M05 gives SiN2 [Pa-3] (+1% uniaxial strain along [111]) a calculated direct gap Eg,dir of 7.907 eV.

vdW-DF3-opt2 predicts that ordered GaP0.75As0.25 [P3m1, no. 156] has a calculated direct gap Eg,dir of 0.950 eV.

GW (G0W0 from HSE06) predicts that SrO [P42/mnm] has a calculated direct gap Eg,dir of 4.184 eV. In experiments on SrO (phase not stated), the smallest direct gap is 5.79 eV (2 K, at X).

HSE06+D3 gives F [Cmce] (at 2 GPa) a calculated direct gap Eg,dir of 6.382 eV.

GW (G0W0 from PBE) predicts that PtTeF2 [P2_1/m, no. 11] has a calculated direct gap Eg,dir of 2.005 eV.

DFT (PBEsol) predicts that CuInTe2 [I-42d, no. 122] (uniaxially strained by -1% along [100]) (remark: doubtful: the gap is so narrow that the bands may be crossed or inverted) has a calculated direct gap Eg,dir of 0.016 eV. Measurements on unstrained CuInTe2 (chalcopyrite, I-42d) find a band gap of 0.95 eV (298 K).

HSE06 hybrid DFT gives wurtzite BAs [P63mc] (at 8 GPa) a calculated direct gap Eg,dir of 3.298 eV. Experiment gives BAs (F-43m) at ambient pressure a smallest direct gap of 4.12 eV (298 K, ellipsometry).

HSE06 hybrid DFT predicts that BaZrAs2O8 [C2/m, no. 12] has a calculated direct gap Eg,dir of 5.810 eV.